Calculated properties

ωB97M-V//r2SCAN+rVV10 with a CCSD(T) cluster correction gives the etch step (*O)3SiF + HF(g) + NH3(g) → (*O)2SiF2 + *OH + NH3(g) (HF breaking the Si-O back bond, with NH3 as the proton's relay) on a-SiO₂ with 4.1 OH/nm² (four-coordinate silicon site, initial bond distances 1.59 Å to fluorine and 1.60, 1.63 and 1.63 Å to oxygen, 1.45 nm² cell) (remark: not checked against measurements; a better way to the gas may need less; one patch of a glass that a learned potential made; one site of one small amorphous model; the reference surface relaxed to a lower form; the surface is metastable, as it has a lower form) an energy of the desorbed gaseous product relative to its adsorbed state of 0.68 eV. rev-vdW-DF2//r2SCAN+rVV10 gives the etch step (*Si)3Si(CH3) + HF(g) + H2O(g) → (*Si)2SiF(CH3) + *SiH + H2O(g) (HF breaking the Si-Si back bond, with H2O as the proton's relay) on Si(111) surface with each topmost Si atom capped by a single CH₃ (A_cell = 1.15 nm²) (remark: not checked against measurements; a better way to the gas may need less) an energy required to desorb the volatile reaction product of 0.21 eV. rev-vdW-DF2//r2SCAN+rVV10 gives the etch step (*N)2(*NH)SiCl + HF(g) + HF(g) → (*N)(*NH)SiClF + *NH + HF(g) (HF breaking the Si-N back bond (to *N), with a second HF as the proton's relay) on β-Si3N4(0001) with 6.0 Cl and 6.0 NH per nm² (1.50 nm² cell) (remark: not checked against measurements; a better way to the gas may need less) an energy required to desorb the volatile reaction product of 0.21 eV. HSE06-D3(BJ)//r2SCAN+rVV10 predicts that the etch step *Ga + *AsH2 + HCl(g) → *Ga-Cl + AsH3(g) (HCl turning AsH2 into AsH3; once the site has reacted with 2 HCl) on adsorbate-free GaAs(110) (A_cell = 1.35 nm²) (remark: not checked against measurements; a better way to the gas may need less) has an energy required to desorb the volatile reaction product of 1.11 eV. ωB97M-V//r2SCAN+rVV10 predicts that the reaction Ga(C2H5)3(g) + H* → Ga(C2H5)2* + C2H6(g) (exchange with a surface group; the molecule's C atom bonds to the surface group's H atom, and the rest of the molecule stays on the surface) at a surface P atom on H-covered GaP(001)-2×2 (one H on each dimer, 1.18 nm² cell) (remark: not checked against measurements; includes a rearrangement after desorption) has an energy needed to release the adsorbed product into the gas phase of 0.01 eV. r2SCAN+rVV10 gives the reaction O-Ta(NMe2)4* + H2O → O-Ta(NMe2)3(OH)* + HNMe2 (co-reactant's ligand exchange; following O-H* + Ta(NMe2)5 → O-Ta(NMe2)4* + HNMe2; the grafted Ta is bonded to one O and one OH of the surface) on hydroxylated monoclinic HfO2(-111), with 2.3 terminal OH and 2.3 bridging OH per nm² (1.31 nm² cell) (remark: not checked against measurements; includes a rearrangement after desorption) an energy needed to release the adsorbed product into the gas phase of -0.78 eV. r2SCAN+rVV10 gives the etch step *NiBr + *Br → NiBr2(g) (the Ni is an adatom, and takes Br from the terrace) on Ni(111) with 4.8 Br per nm² on its terrace (0.83 nm² cell) (remark: not checked against measurements; the open-shell product is less sure) an energy of the desorbed gaseous product relative to its adsorbed state of 3.19 eV.